{"formula": "BaIrRhO₆", "sg": "P312", "case": "at p = 2 GPa", "xc": "optPBE-vdW", "remark": "doubtful: the average over energy may be far from the value at the Fermi level itself, and can even change the other way", "density of states within about 0.2 eV of the Fermi energy [states/eV per atom]": 0.680}